crystal  space group  system  theory  average nearest-neighbor distance [angstrom]  mean distance between the iridium site and the 6 closest atoms [angstrom]
BaLa2Ir  R-3m  on the lattice of BaLa2Co  PBEsol  3.110  2.803